{"formula": "crystalline AuIr electrode on a-HfO2, with 4.5 O/nm² at the interface", "xc": "r2SCAN", "remark": "a learned potential made the glass; this method failed its lab check", "Φ_m,eff [eV]": 6.050}